First-principles data

## ordered Mg₀.₁₂₅Zn₀.₈₇₅Se [F4̄3m], substitutional arsenic on the magnesium site, an ordered alloy
G0W0@r²SCAN + r²SCAN relaxation energies results
remark: a charge may not be stable; the host's gap may be too narrow; not converged with the cell's size; not checked against measurements
(+2/+1) double donor level above the valence band: 0.48 eV

## ordered Ga₀.₂₅Al₀.₇₅P [P4̄3m], tungsten interstitial, an ordered alloy
r²SCAN with HSE06 band edges results
remark: a lower state may be missing; spin-orbit coupling matters here, and is left out; less sure for a partly filled d or f shell
(+2/+1) double donor level above the valence band: 0.67 eV
(+2/+1) double donor level below the conduction band: 1.64 eV
(+1/0) donor level above the valence band: 1.27 eV
(+1/0) donor level below the conduction band: 1.04 eV

## rutile GeO₂ [P4₂/mnm], substitutional vanadium on the germanium site
G0W0@r²SCAN + r²SCAN relaxation energies results
remark: less sure for a partly filled d or f shell; the host's gap may be too narrow; not converged with the cell's size; not checked against measurements
(+1/0) donor level above the valence band: 1.38 eV

## anatase (O₂Ti), substitutional iron on the titanium site, net spin 4 μB at charge 0 and 5 μB at charge -1
DD-r²SCAN results
(0/-1) acceptor level above the valence band: 1.22 eV
(0/-1) acceptor level below the conduction band: 2.75 eV

## zinc-blende GaP [F-43m], Pt on Ga's site, net spin 0 μB at charge -1 and 1 μB at charge -2
HISS results
remark: the spin is unsure; this method missed its lab check
(-1/-2) double acceptor level above the valence band: 1.68 eV
(-1/-2) double acceptor level below the conduction band: 0.86 eV

## β-Si3N4 [P63/m], C on Si's site next to Hf on Si's site, net spin 1 μB at charge +1 and 0 μB at charge 0, in a metastable form at charge 0
r²SCAN results
remark: this method missed its lab check
(+1/0) donor level above the valence band: 0.49 eV
(+1/0) donor level below the conduction band: 4.50 eV

## GaN, tin-fluorine pair (Sn_Ga–Fᵢ), in its lowest form at each charge
DD-r²SCAN results
remark: not checked against measurements
(+1/0) donor level above the valence band: 0.44 eV
pressure coefficient of ε(+1/0) − EV: -20 meV/GPa
d[EC − ε(+1/0)]/dP: 57 meV/GPa

## Si, aluminum-indium pair (Al_Si–In_Si), net spin 0 μB at charge 0 and 1 μB at charge -1
r²SCAN results
remark: this method missed its lab check
(0/-1) acceptor level above the valence band: 0.39 eV
(0/-1) acceptor level below the conduction band: 0.38 eV